{"compound": "α-cristobalite SiO2(101) with 4.9 single silanols per nm²", "system": "band of the O-H stretch of OH bonded to Si (one mode per cell) at the reacting site before the step Ga-O-H* + HfCl4 → Ga-O-HfCl3* + HCl (earlier: GaMe3 binds at O-H and loses Me as CH4, then H2O replaces the grafted group's Me with OH, releasing CH4 (twice)), 1.6 nm² cell", "method": "rev-vdW-DF2", "mean length of the stretching bonds [Å]": 0.974}
{"compound": "Ru(0001) with no preadsorbed species", "system": "band of the symmetric C-H stretch of CH3 bonded to three Ru (one mode per cell) at the reacting site after the step GaMe3 → GaMe2* + Me*, slab model with a cell area of 1.0 nm²", "method": "r²SCAN+rVV10", "remark": "the product may have lower forms", "mean length of the stretching bonds [Å]": 1.117, "Cartesian force constant between the bond's two atoms (along the bond) [eV/Å²]": 24.6}
{"compound": "bare Mo(110)", "system": "band of the C-H stretch of CH3 bonded to N (the higher in wavenumber of 2 such; 2 modes per cell) at the reacting site before the step NMe2* → NMe* + CH3* (earlier: NMe2 is adsorbed alone), 1.1 nm² cell", "method": "rev-vdW-DF2", "mean length of the stretching bonds [Å]": 1.108}
{"compound": "amorphous InGaZnO4 with 6.9 OH per nm²", "system": "band of the O-H stretch of hydrogen-bonded OH bonded to two Zn (one mode per cell) at the reacting site before the step O-H* + O-AlCl2* → (O)2AlCl* + HCl (earlier: AlCl3 monomer binds at O-H and loses Cl as HCl), 1.2 nm² cell", "method": "GGA-PBEsol", "remark": "one small patch, and a learned potential made the glass; other bonds also changed, which the equation doesn't show", "mean length of the stretching bonds [Å]": 0.988}